diffusion of boron along the Σ3 (112)[1-10] symmetrical tilt grain boundary in face-centered cubic iridium
functional: PBEsol
remark: the same calculation in r2SCAN missed its lab check
interstitial B migration energy along [1-10]: 1.19 eV
interstitial B migration energy along [11-1]: 3.91 eV

B diffusion along the coincidence interface of Mo(110) with Si-terminated 3C-SiC(111), commensurate 6:5 interface supercell, rotated 19.5°, SiC strained 2.3%/0.2%
functional: RPBE
remark: the same calculation in r2SCAN missed its lab check; an idealized interface; some host atoms leave their sites in the lowest form
interstitial B migration energy along [-111]: 0.98 eV
interstitial B migration energy along [1-12]: 1.74 eV